First-principles data

## rhombohedral La₃Ir₂ (R-3), cell and coordinates from the r²SCAN meta-GGA
LAK + Boltzmann transport with a constant mean free path results
remark: the same calculation in r2SCAN missed its lab check; the structure isn't fully relaxed
apparent Hall density at T = 295 K based on the magnitude of the average R_H: 1.40 ×10²² cm⁻³
Hall mobility per nm of mean free path at 295 K: 1.51 cm² V⁻¹ s⁻¹

## arsenopyrite-type CoSb₂, r2SCAN-optimized geometry with lattice parameters b < a < c
HSE06 + Boltzmann transport with a constant mean free path results
remark: the same calculation in r2SCAN missed its lab check
apparent Hall density at T = 295 K based on the magnitude of the average R_H: 0.266 ×10²² cm⁻³
Hall mobility per nm of mean free path at 295 K: 2.62 cm² V⁻¹ s⁻¹

## LaIrAs (I41md), r2SCAN structure
LAK + Boltzmann transport with a constant mean free path results
remark: the same calculation in r2SCAN missed its lab check
apparent Hall density at T = 295 K based on the magnitude of the average R_H: 2.42 ×10²² cm⁻³
Hall mobility per nm of mean free path at 295 K: 1.18 cm² V⁻¹ s⁻¹

## LiPd (P-6m2), r2SCAN structure
PBEsol + Boltzmann transport with a constant mean free path results
remark: the same calculation in r2SCAN missed its lab check; so anisotropic that a polycrystal's value can lie far from the mean
apparent Hall density at T = 295 K based on the magnitude of the average R_H: 5.39 ×10²² cm⁻³
Hall mobility per nm of mean free path at 295 K: 1.05 cm² V⁻¹ s⁻¹

## tetragonal Ba₃Rh₄Ge₁₆ (I4/mmm), cell and coordinates from the r²SCAN meta-GGA
HSE06 + Boltzmann transport with a constant mean free path results
remark: the same calculation in r2SCAN missed its lab check
apparent Hall density at T = 295 K based on the magnitude of the average R_H: 3.03 ×10²² cm⁻³
Hall mobility per nm of mean free path at 295 K: 0.977 cm² V⁻¹ s⁻¹

## hexagonal Ta₅Ge₃B (P6₃/mcm), cell and coordinates from the r²SCAN meta-GGA
HSE06 + Boltzmann transport with a constant mean free path results
remark: the same calculation in r2SCAN missed its lab check
apparent Hall density at T = 295 K based on the magnitude of the average R_H: 15.9 ×10²² cm⁻³
Hall mobility per nm of mean free path at 295 K: 0.238 cm² V⁻¹ s⁻¹

## orthorhombic LuNiAl₂ (Cmcm), crystal structure from r2SCAN, cell edges a, c, b in order of increasing length
LAK + Boltzmann transport with a constant mean free path results
remark: the same calculation in r2SCAN missed its lab check; so anisotropic that a polycrystal's value can lie far from the mean
apparent Hall density at T = 295 K based on the magnitude of the average R_H: 2.26 ×10²² cm⁻³
Hall mobility per nm of mean free path at 295 K: 1.66 cm² V⁻¹ s⁻¹

## C14 YOs₂ (P6₃/mmc), cell and coordinates from the r²SCAN meta-GGA
PBEsol + Boltzmann transport with a constant mean free path results
remark: the same calculation in r2SCAN missed its lab check
apparent Hall density at T = 295 K based on the magnitude of the average R_H: 4.43 ×10²² cm⁻³
Hall mobility per nm of mean free path at 295 K: 1.38 cm² V⁻¹ s⁻¹

## Ti5Si3 (P63/mcm), r2SCAN structure
HSE06 + Boltzmann transport with a constant mean free path results
remark: the same calculation in r2SCAN missed its lab check
apparent Hall density at T = 295 K based on the magnitude of the average R_H: 2.00 ×10²² cm⁻³
Hall mobility per nm of mean free path at 295 K: 1.32 cm² V⁻¹ s⁻¹

## anti-ThCr2Si2-type La₂BiO₂, cell and coordinates from the r²SCAN meta-GGA
LAK + Boltzmann transport with a constant mean free path results
remark: the same calculation in r2SCAN missed its lab check; so anisotropic that a polycrystal's value can lie far from the mean; numerically unsure, as it hardly conducts in one direction
apparent Hall density at T = 295 K based on the magnitude of the average R_H: 1.33 ×10²² cm⁻³

## hexagonal SrIn₂ (P6₃/mmc), cell and coordinates from the r²SCAN meta-GGA
PBEsol + Boltzmann transport with a constant mean free path results
remark: the same calculation in r2SCAN missed its lab check; the mean Hall coefficient's sign depends on the scattering that is assumed; may not be converged; so anisotropic that a polycrystal's value can lie far from the mean
apparent Hall density at T = 295 K based on the magnitude of the average R_H: 0.200 ×10²² cm⁻³
Hall mobility per nm of mean free path at 295 K: 4.66 cm² V⁻¹ s⁻¹

## hexagonal YNi₃Ga₂ (P6/mmm), cell and coordinates from the r²SCAN meta-GGA
HSE06 + Boltzmann transport with a constant mean free path results
remark: the same calculation in r2SCAN missed its lab check; the mean Hall coefficient's sign depends on the scattering that is assumed; so anisotropic that a polycrystal's value can lie far from the mean
apparent Hall density at T = 295 K based on the magnitude of the average R_H: 1.53 ×10²² cm⁻³
Hall mobility per nm of mean free path at 295 K: 2.69 cm² V⁻¹ s⁻¹